Computed values

With r²SCAN+rVV10 shifted to the HSE06 gap, we obtain for the potassium sodium neptunium chloride KNaNpCl6 (P-31c, No. 163) a direct absorption onset at α = 1 μm⁻¹ of 3.74 eV, a theoretical optical absorption onset relative to Eg of 0.05 eV, a direct absorption onset at α = 10 μm⁻¹ of 4.93 eV, a direct optical absorption coefficient α at λ = 589 nm of 0.00 per μm and a theoretical maximum power conversion efficiency of a 0.5 μm thick solar cell from direct absorption of 0.3 %.

Calculations on C15H11ClN2O3 (P-1, No. 2) with r²SCAN+rVV10 shifted to the HSE06 gap yield a direct absorption onset at α = 1 μm⁻¹ of 4.30 eV, a theoretical optical absorption onset relative to Eg of 0.01 eV, a direct absorption onset at α = 10 μm⁻¹ of 4.37 eV, a direct optical absorption coefficient α at λ = 589 nm of 0.00 per μm and a theoretical maximum power conversion efficiency of a 0.5 μm thick solar cell from direct absorption of 0.0 %.

With r²SCAN shifted to the HSE06 gap, we obtain for the potassium sodium plutonium fluoride KNaPuF6 (P-31c, No. 163) a direct absorption onset at α = 1 μm⁻¹ of 6.91 eV, a theoretical optical absorption onset relative to Eg of 2.94 eV, a direct absorption onset at α = 10 μm⁻¹ of 7.46 eV, a direct optical absorption coefficient α at λ = 589 nm of 0.00 per μm and a theoretical maximum power conversion efficiency of a 0.5 μm thick solar cell from direct absorption of 0.0 %.

With r²SCAN+rVV10 shifted to the HSE06 gap, we obtain for the potassium lithium copper bromide KLiCuBr3 (C2/m, No. 12) a direct absorption onset at α = 1 μm⁻¹ of 4.07 eV, a theoretical optical absorption onset relative to Eg of 0.58 eV, a direct absorption onset at α = 10 μm⁻¹ of 4.92 eV, a direct optical absorption coefficient α at λ = 589 nm of 0.00 per μm and a theoretical maximum power conversion efficiency of a 0.5 μm thick solar cell from direct absorption of 0.4 %.